compound; method; bulk modulus B [GPa]
B1 PY; DFT-r2SCAN; 90